DFT-LDA predicts that tetragonal MgSnSTe (P4/mmm, tetragonal) (at 2 GPa) has a density of electronic states g(E) within roughly 0.2 eV on either side of the Fermi level of 0.061 states/eV per atom.
r2SCAN meta-GGA gives monoclinic Zn2HgSe2Te (Cm, monoclinic) (in the Cd2HgSe2Te lattice) a calculated direct gap Eg,dir of 0.274 eV.
HSE06 hybrid DFT gives rhombohedral Rb2FeSe2O6 (R-3m, rhombohedral) (remark: doubtful: it includes the strain energy of another functional's geometry) an E_form of -1.36 eV/atom.
rVV10 predicts that triclinic C16H8N2 (P-1, triclinic) (at 0.5 GPa) has a calculated bandgap energy of 1.31 eV.